crystal	space group	system	functional	remark	result	observed
Pb5STe4	C2/m	-	DFT-r2SCAN	doubtful	average electron effective mass 0.17 m0	-
Zr4AuCu	Cmmm	-	DFT-HSE06	-	calculated E_gap 0.00 eV	-
Ca₂MoO₅	C2	at a pressure of 3 GPa	HSEsol	-	calculated E_gap 4.52 eV	-
full-Heusler Co₂FeAl	-	-	DFT-PBEsol	-	net magnetic moment μ 1.23 μ_B/atom	saturation moment per atom 1.3 μB (Heusler)